NaSr<sub>2</sub>LaSe<sub>4</sub> (P2/m, monoclinic) | r2SCAN | calculated band gap: 1.90 eV